{"formula": "Cl5CuK2Tl", "sg": "P4/mmm", "xc": "r2SCAN+U+rVV10", "DOS at the Fermi level (SOC included) [per eV per atom]": 0.25}
{"formula": "AgBa2CuF2Se2", "sg": "P-4m2", "xc": "r2SCAN shifted to the HSE06 gap", "refractive index extrapolated to infinite wavelength": 2.29, "clamped-ion dielectric permittivity ε(∞)": 5.22, "n at 589 nm": 2.44, "long-wavelength refractive-index anisotropy": 0.095, "Δn at 589 nm": 0.155, "energy at which direct absorption first reaches 1 per micrometre [eV]": 2.46}
{"formula": "Fe6Ge6Sc", "sg": "Cmcm", "xc": "r2SCAN", "Ge 4p electron count per atom (filled states)": 3.0, "mean energy of the filled germanium 4p states measured from the Fermi level [eV]": -4.21}
{"formula": "CaN4PmRe", "sg": "P21/m", "xc": "r2SCAN", "Re–N nearest-neighbor distance [angstrom]": 1.78, "Ca–N nearest-neighbor distance [angstrom]": 2.35, "Pm–N nearest-neighbor distance [angstrom]": 2.44}